Calculated properties

Task: estimate the HSE06 result for TaFe4Au [F-43m].
Answer: near-Fermi-level density of states (DOS, window half-width ≈ 0.2 eV) 0.238 states/eV per atom, spin polarization ratio near the Fermi energy 5.79 % and maximum local spin moment 3.027 μ_B

Task: estimate the r²SCAN result for W2RuPd2Si4 [P3m1].
Answer: ΔHf 0.0 eV atom⁻¹

Q: What does rev-vdW-DF2 give for TiPt2Al [P4/mmm] (-1% biaxial strain in the (001) plane)?
A: The lowest optical phonon frequency at Γ (imaginary shown as negative) is 77.09 cm^-1.

Task: estimate the GAM result for MgPd5In2 [I4/mmm].
Answer: ΔHf -0.6 eV atom⁻¹

Q: What does r²SCAN give for ZnMoO4 [C2/c]?
A: The hole conductivity effective mass (directional harmonic mean) is 1.446 m0.

Q: What does PET-OMAD-S (machine-learned potential) give for Sc2SnN3 [P-3m1]?
A: The ΔHf is -1.2 eV atom⁻¹.

Task: estimate the r²SCAN result for Cd2SSe [Pmmn].
Answer: ΔHf -0.7 eV atom⁻¹

Task: estimate the MEAM (force field) result for CrCo5 [Amm2].
Answer: Hill shear modulus 67.66 GPa, polycrystalline Young's modulus (Hill) 182.4 GPa, total energy with respect to the Cmmm structure -16.08 meV per atom, Poisson's ratio (Hill) 0.348, isotropic aggregate VP 5.799 km s⁻¹ and polycrystalline transverse sound velocity 2.799 km s⁻¹